Computed values

We ran DFT (PBEsol) on substitutional scandium on the tungsten site in tungsten aluminum oxide WAlO4 (space group No. 12) (1 out of 6) and found that its unit-cell edge length a is 9.120 Å, its b is 5.818 Å, its length of lattice vector c is 4.558 Å, its average of the 6 shortest interatomic distances from the doping site is 2.072 Å and its relative change in volume per atom is 1.656 %.
When substitutional zinc on the gallium site (next to 5 Ga) in intermetallic BaCoGa6 (space group No. 123) (8.33% Zn substitution) is calculated with r2SCAN+rVV10, the electronic density of states near the Fermi level (within about 0.4 eV) is 0.499 states/eV per atom.